At the r2SCAN on HSE06 geometries level, substitutional indium on the hafnium site neighboring substitutional niobium on the hafnium site (In(Hf)–Nb(Hf)) in monoclinic HfO2 (charge +1, spin 1/2, about C1 symmetry, nucleus: Nb with 7 O at 1.88 to 2.26 Å, part of the defect, 3.75 Å from the atom with the most spin) shows a net spin on the atom (in its Voronoi cell) of -0.002 electrons.
According to r2SCAN on HSE06 geometries, Si on La's site next to a vacancy of O in hexagonal La2O3 (P-3m1) (charge +2, spin 1/2, on the O site with 6 La at a mean 2.73 Å, about Cs symmetry, nucleus: La with 6 O at 2.33 to 2.66 Å, 3.85 Å from the atom with the most spin, mean of 2 alike) has a net spin on the atom (in its Voronoi cell) of 0.153 electrons.
According to r2SCAN on HSE06 geometries, substitutional vanadium on the silicon site neighboring a fluorine interstitial in 4H-SiC (4H polytype, charge +1, spin 1/2, on the quasi-cubic site of Si, about C1 symmetry, nucleus: C with 3 Si at 1.82 to 1.87 Å and 1 V at 1.99 Å, 1.99 Å from the atom with the most spin) has a net spin on the atom (in its Voronoi cell) of 0.011 electrons.
At the HSE06 level, Pt on Si's site next to S on Si's site in diamond cubic Si (Fd-3m) (charge 0, spin 1, about C3v symmetry, nucleus: Si with 4 Si at 2.36 Å, 7.7 Å from the atom with the most spin, mean of 6 alike) (remark: the ground state is unsure; sensitive to the k-mesh) shows a net spin on the atom (in its Voronoi cell) of 0.013 electrons, a net s spin on the atom (in its PAW sphere) of 0.001 electrons and a net p spin on the atom (in its PAW sphere) of 0.005 electrons.
According to HSE06, substitutional lanthanum on the zirconium site neighboring a hydrogen interstitial (La(Zr)–H(i)) in monoclinic ZrO2 (charge -1, spin 1/2, about C1 symmetry, nucleus: Zr with 7 O at 2.06 to 2.28 Å, 3.58 Å from the atom with the most spin) (remark: this charge is never the stable one) has a net spin on the atom (in its Voronoi cell) of 0.013 electrons, a net s spin on the atom (in its PAW sphere) of 0.003 electrons and a net d spin on the atom (in its PAW sphere) of 0.010 electrons.